According to PBE+D3, a nanosheet of BiSbSeTe₂ (two layers, turned 180°, Te over Te) has an electron affinity of 4.55 eV.

According to PBE+D3, a nanosheet of IPZn₂ (remark: doubtful) has an electron affinity of 3.27 eV.